Calculated properties

the CaMn2Sb2(11-20) surface in P-3m1, No. 164 (4.2-Å-thick slab) was studied in SevenNet-l3i5 (machine-learned potential) (remark: not the ground state), where its surface energy equals 0.5 J m-2.
the NaHClBr(010) surface in Cm, No. 8 (8.8-Å-thick slab) was studied in HSE06 hybrid DFT, where its surface energy equals 0.1 J m-2.
The (100) surface of HfNbSn in I4/mmm (8.0 Å film) was studied in DFT (PBEsol), where its surface energy equals 2.1 J m-2.
Within PET-MAD-S 1.6 (machine-learned potential), the MgZnSe2(010) surface in Pmc2_1, No. 26 (21.3-Å-thick slab) is found to have a surface energy of 0.5 J m-2.
the Zr3NbC2N2(11-20) surface in R-3m, No. 166 (8.1-Å-thick slab) was studied in r2SCAN+SOC (remark: doubtful: it includes the strain energy of another functional's geometry), where its surface energy equals 3.1 J m-2.
the face-centered cubic iridium(311) surface (10.4-Å-thick slab) was studied in MEAM (force field), where its surface energy equals 3.1 J m-2.
the InGa3AlP5(010) surface in Cm, No. 8 (7.8-Å-thick slab) was studied in DFT-LDA (remark: doubtful: it includes the strain energy of another functional's geometry), where its surface energy equals 0.9 J m-2.
the SnGe2Se2Te(110) surface in Cmc2_1, No. 36 (11.4-Å-thick slab) was studied in r2SCAN meta-GGA, where its surface energy equals 0.1 J m-2.
Within optB88-vdW, the SrBi2O6(11-20) surface in P-31m, No. 162 (5.6-Å-thick slab) (remark: doubtful: it includes the strain energy of another functional's geometry) is found to have a surface energy of 1.1 J m-2.
the Sr3NiAu(110) surface in C2/m, No. 12 (12.0-Å-thick slab) was studied in HSE06 hybrid DFT (remark: doubtful: it includes the strain energy of another functional's geometry), where its surface energy equals 0.6 J m-2.
the Zr2TiCu(110) surface in P4/mmm, No. 123 (10.8-Å-thick slab) was studied in HSE06 hybrid DFT (remark: doubtful: it includes the strain energy of another functional's geometry), where its surface energy equals 1.8 J m-2.
The (100) facet of aluminium sulphide (Al2S3) in C2/m, No. 12 (22.3-Å-thick slab) was studied in r2SCAN meta-GGA, where its surface energy equals 0.2 J m-2.
the K2NiO2(110) surface in I4/mmm, No. 139 (11.1-Å-thick slab) was studied in DFT (PBEsol), where its surface energy equals 0.2 J m-2.
the Ca4AuSnN2(010) surface in Amm2, No. 38 (8.7-Å-thick slab) was studied in HSE06 hybrid DFT (remark: doubtful: it includes the strain energy of another functional's geometry), where its surface energy equals 1.1 J m-2.
Within HSE06 hybrid DFT, the (11-20) surface of FeCo5Pd2 in P3m1 (5.1 Å film) (remark: doubtful: it includes the strain energy of another functional's geometry) is found to have a surface energy of 1.5 J m-2.
Within PET-OMAD-S (machine-learned potential), the HgZnO2(110) surface in I-42d, No. 122 (8.8-Å-thick slab) is found to have a surface energy of 0.5 J m-2.